BaAl4 (space group I4/mmm), Si substituting for Al (4-fold site), 5% Si by PBE → electronic DOS in a window of about ±0.4 eV centered on the Fermi energy 0.296 states/eV per atom
TiSn$_2$S$_3$Se$_3$ (space group P3m1, trigonal) by r²SCAN+rVV10 → calculated max. energy gap near E$_F$ 0.436 eV, calculated ε(lowest unoccupied) − ε(highest occupied) 0.436 eV